DFT results

Within rev-vdW-DF2, CCH2CHC on Ir(211) is found to have a shortest C–Ir bond length between adsorbate and surface of 1.85 Å, a maximum C-C bond length within the adsorbate of 1.54 Å and a maximum C–H bond distance in the adsorbate of 1.11 Å.